Simulation summary

Formula  Theory  Distance to the closest Cu atom at the transition state for the easiest surface hop [Å]  Δz from the clean surface's topmost atom, at the saddle point of the hop with the lowest activation energy [Å]  Bader charge at the transition state for the most favourable hop [e]  Absolute value of the Hirshfeld-projected spin moment on the adatom, easiest-hop TS [Bohr magnetons]
isolated Ti adatom on Cu(111) under 1.5% biaxial compressive strain  r2SCAN+rVV10  2.46  1.94  0.98  1.90